1. monoclinic Al7Ag2Y3 in #12, Sn_Al defect (6-fold site), 1 in 21: DFT-r2SCAN density of states within about 0.4 eV of the Fermi level 0.315 states/eV per atom
2. rhombohedral TiTa3Mg4N8 in #166, v_N^0 defect (next to 3 Mg, 2 Ta and 1 Ti), 32-atom cell, from the pure elements: DFT-r2SCAN defect formation energy 3.62 eV